DFT results

Q: What does AM05 give for triclinic MgZnHg2O4 (P-1)?
A: The V/N is 12.9 Å³/atom.